First-principles data

compound	system	theory	remark	binding energy E_b of the carbon 1s level with respect to the vacuum level of the surface without adsorbates (calibrated to one measured line) [eV]
hydroxylated anatase TiO2(001), with 4.7 terminal OH per nm²	C atom (in C4H9O; bonded to 3 H and C; one of 3 alike) of the adsorbed product of the step OH* + tBuOH → OtBu* + H2O, coverage 0.78 per nm²	r²SCAN ΔSCF on r²SCAN+rVV10 geometries	the real surface's full reconstruction is left out; the product may have lower forms	289.84